First-principles data

formula, symmetry, method, remark, energy of mixing from TiO2 and WO2 in the P21/c structure [meV/atom]
titanium tungsten oxide Ti3W5O16, "P1, No. 1", DFT-r2SCAN, doubtful: the cell and its end members may not have kept one structure, 0.303